First-principles data

At the DFT-PBEsol level, Al2BiSbTe4 [P2/m] shows a DOS within ~0.2 eV of E$_{F}$ of 0.483 states/eV per atom, an isotropic shear modulus μ (Hill approximation) of 17.86 GPa, an aggregate Young's modulus Y (VRH) of 48.40 GPa, a VRH Poisson's ratio of 0.355, a polycrystalline longitudinal elastic wave velocity v$_{l}$ of 3.406 km s⁻¹ and a v$_{t}$ (polycrystal) of 1.615 km s⁻¹.
At the DFT (r2SCAN) level, NiCu2Zn3 [P4/mmm] shows a DOS within ~0.2 eV of E$_{F}$ of 0.343 states/eV per atom, an ω$_{p}$ ∥ c of 8.585 eV, a directionally averaged resistivity–mean free path product of 8.268 10⁻¹⁶ Ω m², a ρλ perpendicular to the c-axis of 8.666 10⁻¹⁶ Ω m² and a ρ × λ parallel to the c axis of 7.573 10⁻¹⁶ Ω m².
At the HSE03 level, RbCu$_{4}$P$_{3}$ [No. 166] shows a DOS within ~0.2 eV of E$_{F}$ of 0.389 states/eV per atom.
At the r2SCAN-L level, Lu$_{2}$NS [No. 194] shows a DOS within ~0.2 eV of E$_{F}$ of 0.327 states/eV per atom.
According to r2SCAN+rVV10, TiVS3Se [Cm] has a DOS within ~0.2 eV of E$_{F}$ of 0.330 states/eV per atom, a spin polarization near E$_{F}$ of 76.48 % and a maximum spin magnetic moment on a single atom of 1.196 Bohr magnetons.
At the WC level, CaYCuZn [No. 216] shows a DOS within ~0.2 eV of E$_{F}$ of 0.643 states/eV per atom and a Fermi velocity averaged over the Fermi surface of 4.632 10⁵ m/s.
According to DFT (LDA), Ta$_{4}$Nb$_{3}$ [No. 191] ((0001) in-plane biaxial strain of -1.2%) has a DOS within ~0.2 eV of E$_{F}$ of 0.914 states/eV per atom.
At the HSEsol level, Hf$_{3}$Se [No. 63] (keeping the Ti$_{3}$Se lattice) shows a DOS within ~0.2 eV of E$_{F}$ of 0.297 states/eV per atom.
According to DFT-PBEsol, Ag$_{2}$InAlO$_{2}$Se$_{2}$ [No. 1] (remark: doubtful: it relaxed to a cell whose proportions differ from the given one's by over 8%) has a DOS within ~0.2 eV of E$_{F}$ of 0.115 states/eV per atom.
At the WC level, NiAs-type PtSn [P63/mmc] (+1.6% biaxial strain in the (11-20) plane, other dimensions held) shows a DOS within ~0.2 eV of E$_{F}$ of 0.403 states/eV per atom, a Fermi velocity averaged over the Fermi surface of 9.101 10⁵ m/s, an energy relative to the unstrained structure of 10.36 meV/atom and a mean in-plane stress (negative in compression) of 4.855 GPa.
According to DFT (r2SCAN), HfTaN [Pmn21] has a DOS within ~0.2 eV of E$_{F}$ of 0.216 states/eV per atom, an isotropically averaged Drude plasma energy of 2.758 eV and a directionally averaged resistivity–mean free path product of 32.70 10⁻¹⁶ Ω m².
According to rev-vdW-DF2, HgSnSe [No. 67] has a DOS within ~0.2 eV of E$_{F}$ of 0.119 states/eV per atom.
According to hybrid DFT (HSE06), Ti$_{2}$NbMo$_{5}$ [No. 12] has a DOS within ~0.2 eV of E$_{F}$ of 0.787 states/eV per atom.
According to DFT (LDA), SrMn2Sb2 [P-3m1] (remark: not the ground state) has a DOS within ~0.2 eV of E$_{F}$ of 0.918 states/eV per atom, a spin polarization near E$_{F}$ of -6.38 % and a maximum spin magnetic moment on a single atom of 2.318 Bohr magnetons.
According to DFT (LDA), V$_{2}$Ni [No. 69] ((010) in-plane biaxial strain of -1%) has a DOS within ~0.2 eV of E$_{F}$ of 0.999 states/eV per atom, a Fermi velocity averaged over the Fermi surface of 3.344 10⁵ m/s, an energy relative to the unstrained structure of 2.375 meV/atom and a mean in-plane stress (negative in compression) of -3.484 GPa.
According to SCAN, IrPtSn$_{4}$ [No. 123] has a DOS within ~0.2 eV of E$_{F}$ of 0.233 states/eV per atom.
At the BLYP level, ZrTaMoSi6 [P2] shows a DOS within ~0.2 eV of E$_{F}$ of 0.329 states/eV per atom.
At the DFT (LDA) level, Bi2Te3-type In$_{2}$Te$_{3}$ [No. 166] (+1.5% [11-20] uniaxial strain) (remark: doubtful: the result may owe much to the strain of another method's geometry) shows a DOS within ~0.2 eV of E$_{F}$ of 0.324 states/eV per atom.
According to MN15-L, ZrMoN [No. 129] (at p = 12 GPa) has a DOS within ~0.2 eV of E$_{F}$ of 0.382 states/eV per atom.
At the DFT-PBEsol level, NiNbAl$_{2}$ [No. 123] shows a DOS within ~0.2 eV of E$_{F}$ of 0.560 states/eV per atom, a Fermi velocity averaged over the Fermi surface of 4.023 10⁵ m/s, an isotropic shear modulus μ (Hill approximation) of 88.75 GPa, an aggregate Young's modulus Y (VRH) of 224.7 GPa, an elastic stiffness c11 of 257.4 GPa and an elastic stiffness c12 of 109.3 GPa.
According to DFT (r2SCAN), ScTiN [No. 156] (keeping the ScZrN lattice) has a DOS within ~0.2 eV of E$_{F}$ of 0.811 states/eV per atom, a Fermi velocity averaged over the Fermi surface of 2.498 10⁵ m/s, an isotropically averaged Drude plasma energy of 3.068 eV, an ω$_{p}$ (basal plane) of 3.286 eV, an ω$_{p}$ ∥ c of 2.580 eV and a directionally averaged resistivity–mean free path product of 14.93 10⁻¹⁶ Ω m².
According to DFT-PBEsol, PtNi$_{2}$Si$_{4}$ [No. 166] (at p = 3 GPa) has a DOS within ~0.2 eV of E$_{F}$ of 0.267 states/eV per atom.
At the hybrid DFT (HSE06) level, Pd$_{3}$Sn$_{2}$S$_{2}$ [No. 166] shows a DOS within ~0.2 eV of E$_{F}$ of 0.281 states/eV per atom.
According to HSEsol, LiAgAl2 [P4/mmm] (on the lattice of PdAgAl2) has a DOS within ~0.2 eV of E$_{F}$ of 0.264 states/eV per atom and a Fermi velocity averaged over the Fermi surface of 9.399 10⁵ m/s.